Simulation summary

We ran PBEsol (partly with r2SCAN force constants) + T-matrix and Boltzmann transport on lanthanum substituting for silicon (La_Si) in 4H-SiC (space group P6_3mc) (4H, Si(k) site, neutral charge state, 1 unpaired electron, defect concentration 1 × 10²⁰ cm⁻³) (remark: the same calculation in r2SCAN missed its lab check; leaves out scattering by the defect's spin or reorientation; from a small supercell, whose images affect the defect strongly; the force constants are rough; sensitive to a small gap between the defect's levels) and found that its lattice thermal conductivity at 300 K (perpendicular to c) is 117 W/(m K) and its lattice thermal conductivity at 300 K (along c) is 106 W/(m K).
When lithium substituting for zinc (Li_Zn) in ZnInGaO4 (space group R3m) (ordered host, 1×10²⁰ defects per cm³ in charge state -1, excluding free-carrier scattering) is calculated with r2SCAN + T-matrix and Boltzmann transport (remark: this method missed its lab check on dopants that give free carriers; the defect's scattering is probably a little low; the real, disordered material conducts heat much less well), the lattice thermal conductivity at 300 K (along c) is 16.2 W/(m K).